Simulation summary

r²SCAN predicts that MnIr<sub>4</sub>Al<sub>3</sub> (space group Pmmm, No. 47) has a mean Bader basin volume (Mn) of 9.2 Å³, a mean Bader basin volume (Ir) of 21.7 Å³ and a mean Bader basin volume (Al) of 4.2 Å³.